At the DD-RSH-CAM level, interstitial Si in Mg3CdTe4 (P-43m) (an ordered alloy) shows a d_min(Si–Te), q = +2 of 2.89 Å, a d_min(Si–Cd), q = +1 of 2.66 Å, a d_min(Si–Cd), q = 0 of 2.49 Å, a d_min(Si–Cd), q = -1 of 2.51 Å and a d_min(Si–Cd), q = -2 of 2.49 Å.